According to rev-vdW-DF2, the band of the rock of NH2 bonded to Si (mixed with the Si-N stretch of NH2 bonded to Si; the lower in wavenumber of 2 such; 3 modes per cell) at the reacting site after the step N-H* + MoO2Cl2 → N-MoO2Cl* + HCl on (NH2 + H)/Si(100)-(2×1) with one pair on every dimer and all pairs oriented alike along the row (computational cell 1.2 nm² in area) (remark: the product may have lower forms) has an intensity-weighted mean harmonic frequency of 810 1/cm.
According to r²SCAN+rVV10, the reaction Ti-O + HF → Ti-F + H-O of one molecule with one Ti-O bond in TiO2 in non-crystalline form (single 1.88 Å bond picked for low TS energy, attacked Ti 6-fold coordinated by O, leaving O 3-fold coordinated by Ti with its other bonds at 94° and 131° to this one) (remark: a learned potential made the glass) has a ZPE correction to the energy of the reactant complex (relative to the isolated molecule and pristine glass) of 0.07 eV.
According to LAK ΔSCF on r²SCAN geometries, a Hf atom (bonded to 3 O at 1.92 to 2.04 Å and 1 N at 1.95 Å; bonded to the added N; 3.0 Å into the monoclinic HfO2(010) from the electrode's outer plane) at N on O's site (2.1 Å into the monoclinic HfO2(010) from the electrode's outer plane) in a stack of m-HfO2(010) with TiN(001) top and bottom electrodes (remark: atoms' shifts narrowly missed their lab check; one small model of the interface; the stack has a lower, rebuilt form; includes a wider rearrangement of the stack; atoms move off their sites; a final state screened by an electron from the metal, up to 1 eV under the poorly screened one; the oxide's binding energies are probably too high) has an EB^F(Hf 4f, solid) − EB^V(Hf 4f, HfF4 gas) of -8.77 eV.
According to PBEsol (partly with r²SCAN force constants) + T-matrix and Boltzmann transport, a substitutional C impurity at the B site in zincblende boron arsenide (charge state q = 0, spin S = 1/2, defect density 1×10²⁰ cm⁻³) (remark: the same calculation in r2SCAN missed its lab check; leaves out scattering by the defect's spin or reorientation; rough, as its electronic state depends on the k-points; sensitive to a small gap between the defect's levels) has a lattice thermal conductivity (LTC) at T = 200 K of 325 W m-1 K-1, a lattice thermal conductivity (LTC) at T = 400 K of 208 W m-1 K-1 and a lattice thermal conductivity (LTC) at T = 600 K of 158 W m-1 K-1.
According to r²SCAN+rVV10, Sr and Ge co-doped wurtzite GaN (16.7% and 16.7% of cation sites, respectively) (zero external stress, random alloy modelled by one Ga32Sr8Ge8N48 SQS, no domain walls) (remark: not checked against measurements; linear only in small strains) has an e31 of -0.58 C m⁻², an e15 of -0.32 C m⁻² and an effective e31 of a clamped film of -0.29 C m⁻².
At the ωB97M-V//r²SCAN+rVV10 with a CCSD(T) cluster correction level, the etch step (*N)2SiF2 + H2(g) → (*N)SiHF2 + *NH (H2 breaking the Si-N back bond; once the site has reacted with 1 HF; the site also has a dative bond to *NH2) on β-Si3N4(0001) with 6.0 NH2 and 6.0 NH per nm² (1.50 nm² cell) (remark: not checked against measurements) shows a reactant adsorption energy before reaction (negative means binding) of -0.10 eV.
At the LC-ωPBE-D3(BJ)/SMD//B3LYP-D4 level, the reaction in which water breaks the Si-Cl bond of aqueous SiH3-Cl (microsolvated by 3 additional waters, in pure water, associative channel) (remark: this method missed its lab check) shows a ΔGRC relative to isolated reactants (T = 25 °C) of 19.1 kJ/mol, a Gibbs free energy of the intermediate (adduct) relative to the separated reactants at 25 °C of 16.1 kJ/mol, a Gibbs energy of the Si–Cl cleavage/H-transfer transition state TS2 at 25 °C relative to the reactants at infinite separation of 22.1 kJ/mol and a ΔG of the product complex vs. separated reactants (25 °C) of -2.0 kJ/mol.
According to r²SCAN+rVV10 on rescaled rev-vdW-DF2 geometries, Ni substituting for one Ir atom at a depth of 0.3 Å in Al/Ir-terminated IrAl(110) (remark: the same calculation in rev-vdW-DF2 missed its lab check on pure metals) has a formation energy of substitutional Ni with respect to elemental solid Ir and ferromagnetic bulk Ni of 0.61 eV and a segregation energy relative to the equivalent site 4.4 Å below the surface (negative if this site is favored) of -0.36 eV.
According to HSE06, an O vacancy with added H near the interface of orthorhombic Hf0.5Zr0.5O2(100) on amorphous SiO2 (0.3 Å beyond interface 1, inside orthorhombic Hf0.5Zr0.5O2) (remark: one site in one model) has a total spin magnetisation in charge state +1 of 0.00 μ_B, a minimum bond length at the H atom (H–Hf bond), charge state +1 of 1.983 Å and an IAO-based partial atomic charge on H at total charge +1 of -0.33 e.
According to PBE0-D3(BJ)//ωB97X-D3(BJ), the gas-phase reaction e + AsO → O⁺ + As + 2e (remark: not checked against measurements) has a thermochemical threshold at 0 K of 18.56 eV.
According to ωB97M-V/C-PCM//B3LYP-D4, ethylenediamine-mediated aqueous Si–N bond hydrolysis in the Si(NH2)3-NH2 cluster model of SiN_x (3 additional explicit water molecules, 1 M etchant, associative mechanism) (remark: this method missed its lab check; the change with temperature is unreliable; ωB97M-V's Si-N barriers are far below those from measured etch rates) has a per-bond log10 TST rate (rate in s⁻¹) for 1 M etchant at T = 80 °C of 1.0.
At the B3LYP-D4/C-PCM with no outer waters level, the [FeF2(H2O)4]⁺ cation in water (octahedral, S = 5/2) shows a Fe–F bond distance of 1.845 Å, a length of the shortest Fe–OH₂ bond of 2.109 Å and a maximum Fe–O(water) bond length of 2.139 Å.